Calculated properties

PET-MAD-S 1.6 (machine-learned potential) predicts that the Pb_{Sn}[0] defect in SnPbSeTe (space group P2/m) (32-atom cell, from the pure elements) has a formation energy of -0.63 eV.
DFT (r2SCAN) gives the Y_{Sc} defect (next to 5 Sb and 1 Te) in Sc4Sb3Te (space group Cmmm) (1 in 16) a density of states within about 0.4 eV of the Fermi level of 0.341 states/eV per atom.